Simulation summary

Ge₄Se₃S (No. 8) was studied in BEEF-vdW, where its calculated smallest direct gap equals 1.252 eV.
AlGa₃Se₆ (No. 1) was studied in B3LYP, where its calculated smallest direct gap equals 2.192 eV, its shear modulus (Hill average) equals 19.96 GPa, its Young's modulus (Hill average) equals 48.03 GPa, its Poisson's ratio (Hill average) equals 0.203, its longitudinal speed of sound in a polycrystal equals 3.521 km/s and its transverse speed of sound in a polycrystal equals 2.149 km/s.